First-principles data

With r2SCAN on HSE06 geometries, we obtain for a defect pair of Hf-site Sr and Hf-site Nb in monoclinic hafnium oxide (charge 0, spin 1/2, about C1 symmetry, nucleus: Hf with 7 O at 2.02 to 2.46 Å, 2.03 Å from the atom with the most spin) (remark: this charge is never the stable one) a net spin on the atom (in its Voronoi cell) of -0.014 electrons.

With PBEsol, we obtain for the band of the Si-O stretch of OH bonded to Si (mixed with the bend of OH bonded to Si; motion of the slab's own bonds; 6 modes per cell) at the reacting site before the step La-O-H* + HfCl4 → La-O-HfCl3* + HCl (earlier: LaCp3 binds at O-H and loses Cp as CpH, then H2O replaces the grafted group's Cp with OH, releasing CpH (twice)) on SiO₂(101) (α-cristobalite, 4.9 single silanols/nm²) (1.6 nm² per periodic cell) (remark: such values missed their lab check in r2SCAN+rVV10; other bonds also changed, which the equation doesn't show) a harmonic wavenumber (intensity-weighted mean) of 874 cm-1.

With ωB97M-V//r2SCAN+rVV10, we obtain for the reaction Mg(C5H5)2(g) + NH2* → NH(MgC5H5)* + C5H6(g) (exchange with a surface group; the two bonds swap partners) at a surface Al atom on otherwise clean (101̄0)-oriented AlN surface (with an H-terminated N neighbour, 1.23 nm² supercell) (remark: not checked against measurements) a reaction energy (from the separated reactants to the separated products) of 0.67 eV, a reaction energy (from the separated reactants to the adsorbed products, before desorption) of -0.68 eV and a desorption energy of the gaseous product of 1.35 eV.

With r2SCAN ΔSCF on r2SCAN+rVV10 geometries, we obtain for a surface Al atom (bonded to 3 O, and to Cl of the adsorbate; 0.1 Å below the adsorbate-free surface's top heavy atom) beside intact adsorbed TiCl4 on bare, unpassivated amorphous Al₂O₃ (adsorbed at a surface density of 0.90 × 10¹⁴ per cm²) (remark: its lab check passed, but had no case like this; one small patch, and a learned potential made the glass; at best metastable, as a reacted form is lower) a core-level Al 2p3/2 binding-energy shift (relative to the substrate's own line) of 0.04 eV, an initial-state part of the Al 2p3/2 shift (relative to the substrate's own line) of -0.02 eV and a final-state (screening) part of the Al 2p3/2 shift (relative to the substrate's own line) of 0.06 eV.

With LAK on r2SCAN geometries, we obtain for an O atom (bonded to 3 Ga; to 2 Ga and 1 Zn without the defect; 1.95 Å from the defect) at an O vacancy (charge +2; the missing O was bonded to 2 Ga and 1 Zn; nearest metals Ga at 1.6 Å, Ga at 2.0 Å, Zn at 2.4 Å, Ga at 3.3 Å and Zn at 3.3 Å) in amorphous multicomponent oxide with In, Ga and Zn cations in a mole ratio of 1:3:6 (remark: such values missed their lab check; a learned potential made the glass; includes a lasting rearrangement of the glass) a quadrupole coupling C_Q of ¹⁷O of 6.53 MHz.

With DD-RSH-CAM, we obtain for Dy-site Ni in dysprosium oxide (#206) (lattice site of multiplicity 8 and Wyckoff letter a, bonded to 6 O, bond lengths averaging 2.28 Å) (remark: less sure for a partly filled d or f shell; the host's gap may be too wide; this method missed its lab check) a transition level above valence band (+1/0) of 1.50 eV, a transition level below conduction band (+1/0) of 5.23 eV, a transition level above valence band (0/-1) of 2.11 eV and a transition level below conduction band (0/-1) of 4.62 eV.

Calculations on the aqueous-phase ligand exchange [Sc(C₆H₄O₂)(H₂O)₄]⁺ + C₆H₄O₂²⁻ → [Sc(C₆H₄O₂)₂(H₂O)₂]⁻ + 2 H₂O (ligand, in any protonation state: catecholate) with r2SCAN-D4/SMD//B3LYP-D4 with 12 explicit outer waters (remark: the same calculation in ωB97M-V/SMD missed its lab check; the method's mean absolute error on like measurements is 2.9 log units) yield a log10 of the binding constant at 25 °C of 13.8.

With harmonic transition-state theory on r2SCAN+rVV10//rev-vdW-DF2, we obtain for the reaction Ti(N(CH3)2)4* → Ti(N(CH3)2)3* + N(CH3)2* on Si/Ti-terminated C54-TiSi2(131) (axes a < b < c) (remark: the same calculation in rev-vdW-DF2 missed its lab check on barriers; no saddle, as the path falls straight to the products) a log10 of the forward rate constant in s⁻¹ (200 °C) of 11.9, a log10 of the forward rate constant in s⁻¹ (300 °C) of 12.3, a log10 of the forward rate constant in s⁻¹ (400 °C) of 12.6, a log10 of the backward rate constant in s⁻¹ (300 °C, per site at unit coverages) of -4.9 and a log10 of the reaction probability per collision from the gas (300 °C) of 0.0.

Calculations on MoI₄ on B-precovered Mo(110) (23.2 B/nm²) (slab cell with a surface area of 1.12 nm²) with r2SCAN+rVV10//rev-vdW-DF2 (remark: the same calculation in rev-vdW-DF2 missed its lab check on clean surfaces) yield an adsorption energy (negative if bound) of -3.98 eV.

With HSE06 on r2SCAN geometries, we obtain for an O atom (bonded to 4 In; 3.53 Å from the defect) at interstitial H (charge +1; as a hydroxyl; nearest metals In at 2.5 Å, Ga at 2.6 Å, In at 2.7 Å, In at 2.7 Å and In at 2.7 Å) in amorphous multicomponent oxide with In, Ga and Zn cations in a mole ratio of 3:1:1 (remark: such values missed their lab check; a learned potential made the glass) a quadrupole coupling C_Q of ¹⁷O of -3.01 MHz.

With rev-vdW-DF2, we obtain for Ru(C2H5)Cp(CO)2* → Ru(CH3CH)Cp(CO)2* + H* on Ru(101̄5) precovered with 8.9 CO per nm² (slab cell with a surface area of 1.69 nm²) a C-H distance in the transition state (breaking bond) of 1.48 Å, a magnitude of the transition state's imaginary frequency (rigid slab) of 671 cm-1, a net Bader charge on the adsorbate in the transition state of -0.45 e and a zero-point correction to the forward barrier of -0.16 eV.

With ωB97M-V/C-PCM//B3LYP-D4, we obtain for Si-C bond breaking by F⁻ in the water-solvated Si(OH)₃-CH₃ cluster model of a low-dielectric-constant organosilicate (6 added explicit waters, c(etchant) = 1 mol/L, along the associative path) (remark: this method missed its lab check) a Gibbs energy of the reactant complex relative to the separated reactants (25 °C) of 4.2 kJ/mol, a Gibbs energy of the first transition state relative to the separated reactants (Si-F forms, 25 °C) of 49.0 kJ/mol, a Gibbs energy of the intermediate relative to the separated reactants (adduct, 25 °C) of 39.7 kJ/mol, a Gibbs energy of the second transition state relative to the separated reactants (Si-C breaks and H transfer, 25 °C) of 150.2 kJ/mol and a Gibbs energy of the product complex relative to the separated reactants (25 °C) of -79.2 kJ/mol.